{"formula": "TlCdBr3", "sg": "#62", "xc": "PBE", "net magnetic moment [μB/atom]": 0.0}
{"formula": "MgNi2GaH", "sg": "P4/mmm", "xc": "r2SCAN", "formation energy [eV/atom]": -0.3}